Computed values

Within DD-r2SCAN, a pair made of a S-on-P substitution and H at an interstitial site (S_{P}–H_{i}) in InP (ground-state configuration in each charge state) (remark: the pair may not be bound) is found to have a relaxation volume (charge +2, Fermi level at the valence band top) of 17.8 Å³, a relaxation volume (charge +2, Fermi level at the conduction band bottom) of 45.8 Å³, a slope of the formation energy with tensile biaxial strain in the (001) plane (charge +2, Fermi level at the valence band top, minimum over orientations) of -72 meV/%, a slope of the formation energy with tensile biaxial strain in the (001) plane (charge +2, Fermi level at the valence band top, maximum over orientations) of -72 meV/%, a slope of the formation energy with tensile strain under uniaxial stress along [110] (charge +2, Fermi level at the valence band top, minimum over orientations) of -46 meV/% and a slope of the formation energy with tensile strain under uniaxial stress along [110] (charge +2, Fermi level at the valence band top, maximum over orientations) of -25 meV/%.
Within r2SCAN+rVV10, the reaction H2 → H* + H* (dissociative adsorption) on clean α-quartz SiO2(0001) terminated with Si–O–Si bridges (calculated in a cell of 1.44 square nanometers) (remark: another bond may react more easily; may be largely strain) is found to have a zero-point correction to the reaction energy (from the separated reactants to the product) of 0.25 eV.
A pair made of a Zn-on-Ga substitution and Be at an interstitial site (Zn_{Ga}–Be_{i}) in GaN (charge +1, atom: Be with 3 N at 1.65 to 1.75 Å, 1 Zn at 2.23 Å and 4 Ga at 2.27 to 2.61 Å, part of the defect) was studied in PBEsol ΔSCF on r2SCAN geometries (remark: such values missed their lab check, which had only other elements), where its core-level Be 1s binding-energy shift (relative to Be on Ga's site at charge -1) equals 2.10 eV.
an interstitial Sb atom in sp²-bonded a-BN (average of the lowest-energy sites of the cells) was studied in DD-PBE0 on r2SCAN geometries (remark: not checked against measurements; the glass is a bond-switching model), where its transition level above valence band (+3/+2) equals 0.72 eV.
ZrCl4 adsorbed at the a-Si3N4 surface with 4.3 nm⁻² F and 4.3 nm⁻² NH (undissociated, 0.86 molecules/nm²) was studied in ωB97M-V//r2SCAN+rVV10 (remark: not checked against measurements; one small patch, and a learned potential made the glass; the surface is metastable, as it has a lower form), where its adsorption energy (negative if bound) equals -1.07 eV.
a bilayer of BiTeI (I-Bi-Te from the bottom) on BiTeI (Te-Bi-I from the bottom) in AbC AcB stacking (bottom-up stacking notation, uppercase anions) was studied in HSE06-D3(BJ) on r2SCAN+rVV10 geometries (remark: not checked against measurements), where its electrostatic potential step (vacuum above minus below) equals 3.8 mV.
polar o-HfO2 co-doped with cation-site Y (3.12%) and anion-site F (1.56%) (0 GPa, Hf31YO63F quasirandom supercell, single configuration) was studied in LDA (remark: not checked against measurements), where its mean optical permittivity equals 5.10.
Within PBEsol ΔSCF on HSE06+D3(BJ) geometries, a Si atom (bonded to 3 O at 1.63 to 1.65 Å and 1 Si at 2.43 Å; 1.4 Å from the defect's centre; 7.1 Å into the amorphous SiO2 from the interface) at an O vacancy (charge 0; 7.6 Å into the amorphous SiO2 from the interface) in a stack of amorphous SiO2/monolayer MoS2 stack (remark: atoms' shifts narrowly missed their lab check; one small model of the interface; the frozen core made Si's shifts 12% too large in test molecules) is found to have a core-level Si 2p binding-energy shift (relative to the same atom without the defect) of -0.60 eV, an initial-state part of the Si 2p shift (relative to the same atom without the defect) of -0.15 eV and a final-state (screening) part of the Si 2p shift (relative to the same atom without the defect) of -0.45 eV.
the Ge-O hydrolysis step in acidic wet etching of GeO2 (modeled by the Ge(OH)3-OGe(OH)3 cluster) with aqueous H3O⁺ (explicit solvation by 6 further H2O, 1 mol dm⁻³ etchant, by an associative mechanism) was studied in B3LYP-D4/C-PCM (remark: this method missed its lab check; probably too high, as the hydronium must stay beside the bond), where its Gibbs energy rise at 25 °C (between the two points that set ωB97M-V's barrier) equals 33.4 kJ/mol.
Within HSE06 on r2SCAN geometries, a primary knock-on tungsten atom in WS2 (2H, atom with 6 S neighbours, 150-atom supercell, 0 K, lattice constants from r2SCAN+rVV10, PKA direction ≈3° from [10-10], 65° from the direction to a bonded neighbour, path passing 1.4 Å from the W atom 2.8 Å along it, one MD run with a 35.7 eV PKA) (remark: not checked against measurements) is found to have an energy stored in the relaxed damage of 10.76 eV.
A Ga atom (neighbours O at 1.87, 1.88, 2.00 and 2.08 Å; H at 1.77 Å; nearest metal Ga at 2.87 Å; 1.77 Å from the defect) at an O vacancy holding two H (charge +2; as one H on metal and a hydroxyl; the missing O was bonded to 3 Ga; nearest metals Ga at 1.8 Å, Ga at 1.8 Å, Ga at 2.3 Å, Ga at 2.9 Å and Ga at 3.3 Å) in a-Ga2O3 was studied in r2SCAN ΔSCF (remark: not checked against measurements; a learned potential made the glass; without the cell's charged background, about 0.2 eV higher per unit of positive charge), where its core-level Ga 2p binding-energy shift (relative to its element's mean in the defect-free film) equals 0.61 eV.
Within r2SCAN ΔSCF on r2SCAN+rVV10 geometries, a C atom (bonded to F and 2 C, and to Hf of the surface) of intact adsorbed hexafluorobutadiene on clean m-HfO2(001) (surface coverage 0.95 nm⁻²) (remark: its lab check passed, but had no case like this; the surface is metastable, as it has a lower form; at best metastable, as a reacted form is lower; a bond of the surface opens) is found to have a core-level C 1s binding energy (from the vacuum level of the adsorbate-free surface, calibrated to one measured line) of 291.91 eV.
Within harmonic transition-state theory on optB88-vdW//rev-vdW-DF2, the reaction Ru(cymene)(tmm)* → Ru(CH2C(CH)CH2)(cymene)* + H* on Ru(0001) precovered with 7.5 CO per nm² (1.59 nm² cell, cymene: p-cymene, tmm: trimethylenemethane) (remark: the same calculation in rev-vdW-DF2 missed its lab check on clean surfaces' barriers; a lower path may have been missed; may be too fast, as any rise to the separated fragments isn't counted) is found to have a log10 of the forward rate constant in s⁻¹ (200 °C) of 9.9, a log10 of the forward rate constant in s⁻¹ (300 °C) of 10.4 and a log10 of the forward rate constant in s⁻¹ (400 °C) of 10.8.
one adsorbed Zr atom on the bare (10-10) surface of AlN was studied in transition-state theory on PBEsol with r2SCAN+rVV10's prefactor (remark: the same calculation in r2SCAN+rVV10 missed its lab check on barriers), where its rate per path of hopping in the second easiest direction (25 °C) equals 1e-42 s⁻¹, its rate per path of hopping in the second easiest direction (100 °C) equals 1.3e-31 s⁻¹, its rate per path of hopping in the second easiest direction (250 °C) equals 5.7e-19 s⁻¹ and its rate per path of hopping in the second easiest direction (400 °C) equals 5.9e-12 s⁻¹.
The reaction Hf-O + HBr → Hf-Br + H-O of one molecule with one Hf-O bond in HfSiO4 (amorphous) (mean of representative bonds, n = 3) was studied in PBE0-D3(BJ) on r2SCAN+rVV10 geometries (remark: the same calculation in r2SCAN+rVV10 missed its lab check on reaction energies; a learned potential made the glass; the search is unsure in glasses with a metal; many such bonds gave no path; at some sites the attacked bond doesn't fully break), where its reaction energy (from the free gas and the empty glass, negative if favourable) equals 0.77 eV.
Within G0W0@ωB97X-D3(BJ)//ωB97X-D3(BJ), gaseous Cr(CO)5(CNMe) (name: pentacarbonyl(methyl isocyanide)chromium) (remark: not checked against measurements) is found to have a binding energy of occupied level 13 (counted from the highest, with levels of like energy grouped) of 19.2 eV, a binding energy of occupied level 14 (counted from the highest, with levels of like energy grouped) of 25.4 eV, a binding energy of occupied level 15 (counted from the highest, with levels of like energy grouped) of 30.2 eV and a binding energy of occupied level 16 (counted from the highest, with levels of like energy grouped) of 34.2 eV.
A Co-on-La substitution (Co_{La}) in A-La2O3 (charge +3, spin 5/2, about Cs symmetry, nucleus: La with 7 O at 2.32 to 2.75 Å, 3.4 Å from the atom with the most spin, mean of 2 alike) was studied in r2SCAN on HSE06 geometries (remark: hardly checked against measurements for such a metal; a lower, rearranged state exists; the isotropic part lacks core polarization), where its isotropic ¹³⁹La hyperfine coupling a equals 7.32 MHz and its axial ¹³⁹La hyperfine coupling b (A∥ = a + 2b) equals 2.11 MHz.
Within rev-vdW-DF2//r2SCAN+rVV10, the reaction Cl* + AlMe2* → AlMe2Cl (ligand's removal by a reducing agent's fragment; following AlMe2Cl → AlMe2* + Cl*; the grafted Al is bonded to four W of the surface) on unpassivated W(110) surface (cell cross-section 1.13 nm² parallel to the surface) (remark: not checked against measurements; the starting surface has a lower form) is found to have a reaction energy (to the separated products) of 2.40 eV, a reaction energy (to the adsorbed products, before desorption) of 0.38 eV and a desorption energy of the gaseous product of 2.01 eV.
Re on Mg's site in MgO (Fm-3m) (charge -1, no free-carrier scattering, 1e20 defects/cm³) was studied in PBEsol (partly with r2SCAN force constants) + T-matrix and Boltzmann transport (remark: the same calculation in r2SCAN missed its lab check on dopants that give free carriers), where its lattice thermal conductivity at 300 K (with only the defect's mass change) equals 42.1 W/(m K).
Within HSE06-D3(BJ)//r2SCAN+rVV10, the reaction O-H* + Ta(NtBu)(NMe2)3 → O-Ta(NtBu)(NMe2)2* + HNMe2 (first ligand exchange) on hydroxylated α-Al2O3(0001), with 15.3 bridging OH per nm² (calculated in a cell of 1.37 square nanometers) (remark: not checked against measurements) is found to have an adsorption energy before reaction (negative if bound) of -1.23 eV, a reaction energy (from the separated reactants to the separated products, at the best site found) of -2.12 eV and a reaction energy (from the separated reactants to the adsorbed products, before desorption) of -0.46 eV.
BH3* → BH2* + H* on Ir(111) at an hfac precoverage of 1.9 nm⁻² (1.61 nm² cell, hfac: hexafluoroacetylacetonate) was studied in optB88-vdW//rev-vdW-DF2 (remark: the same calculation in rev-vdW-DF2 missed its lab check on clean surfaces' barriers; no saddle was found on the path; the clean surface's cell may differ in width; the clean surface's value is doubtful), where its energy of the proposed path's top less that on the clean surface, both relative to the gas equals 0.28 eV.
Within rev-vdW-DF2//r2SCAN+rVV10, trisilylamine adsorbed on Ge(100)-(2×1), with one OH and one H on each dimer, and every OH on the same side of the row (undissociated, 0.78 molecules/nm²) (remark: not checked against measurements; at best metastable, as a reacted form is lower in r2SCAN+rVV10) is found to have an adsorption energy (negative if bound) of -0.57 eV.
Within LAK on r2SCAN geometries, an In atom (neighbours O at 2.07, 2.17, 2.19 and 2.20 Å; H at 1.87 Å; nearest metal In at 3.04 Å; 1.87 Å from the defect) at interstitial H (charge -1; as H on metal; nearest metals In at 1.9 Å, In at 2.0 Å, Zn at 2.7 Å, In at 3.2 Å and In at 3.4 Å) in amorphous In-Zn-O with In:Zn = 5:1 (remark: such values missed their lab check, which had only other elements; a learned potential made the glass; usually not the lowest form at this charge) is found to have a quadrupole coupling C_Q of ¹¹⁵In of 248 MHz and a field-gradient asymmetry η of 0.68.
An O atom (bonded to 3 In and 1 Ga; 2.97 Å from the defect) at an O vacancy holding one H (charge -1; as H on metal; the missing O was bonded to 2 Ga; nearest metals Ga at 1.4 Å, Ga at 1.7 Å, Ga at 2.6 Å, In at 2.9 Å and In at 3.5 Å) in amorphous In-Ga-O with In:Ga = 1:2 was studied in r²SCAN (remark: such values missed their lab check; a learned potential made the glass; metals trap two of the electrons, and in HSE06 such forms are almost never as stable as charge +1), where its quadrupole coupling C_Q of ¹⁷O equals 1.44 MHz and its field-gradient asymmetry η equals 0.69.